Within r2SCAN ΔSCF on r2SCAN+rVV10 geometries, a Cl atom (bonded to Hf of the surface) of intact adsorbed SiMe2Cl2 on hydroxylated m-HfO2(-111) slab with 2.3 singly coordinated and 2.3 bridge-bonded OH groups per nm² of surface (coverage 0.76 per nm²) (remark: not checked against measurements; partly dissociated, with a bond stretched by over 18%; at best metastable, as a reacted form is lower) is found to have a core-level Cl 2p3/2 binding-energy shift (relative to Cl bonded to Si in gaseous SiMe2Cl2) of -2.65 eV, an initial-state part of the Cl 2p3/2 shift (relative to Cl bonded to Si in gaseous SiMe2Cl2) of -1.07 eV and a final-state (screening) part of the Cl 2p3/2 shift (relative to Cl bonded to Si in gaseous SiMe2Cl2) of -1.58 eV.